Computed values

When a freestanding (100) thin film (t = 1.79 nm) of TaC (Fm-3m) (number of atomic layers: 8, T: 300 K, transport axis: [011]) is calculated with RPBE on rescaled r2SCAN geometries (remark: not checked against measurements), the Sharvin conductance per width G_Sh/W at a Fermi-level offset of -0.2 eV is 21.6 G₀/nm, the Sharvin conductance per width G_Sh/W at a Fermi-level offset of -0.1 eV is 22.5 G₀/nm, the Sharvin conductance per width G_Sh/W at a Fermi-level offset of +0.1 eV is 25.1 G₀/nm and the Sharvin conductance per width G_Sh/W at a Fermi-level offset of +0.2 eV is 26.0 G₀/nm.